## rhombohedral YInS₂ (No. 166)
r2SCAN+rVV10 results
volume per atom: 25.3 A^3/atom

## VF3 (Pm-3m)
r2SCAN results
Js: 0.41 T
Fermi-level spin polarization magnitude: 100 %
ferromagnetic stabilization energy relative to the lowest competing magnetic order: 25 meV per magnetic atom

## orthorhombic Ag₂BaSnS₄ (No. 23)
vdW-DF-cx results
crystal density: 5.11 g/cm^3
decomposition energy (negative if stable): -17 meV per atom
experimental value: density = 5.022 g/cm³ (orthorhombic, X-ray density)

## orthorhombic KLaAlF₇ (No. 19)
r2SCANh results
calculated energy gap: 8.79 eV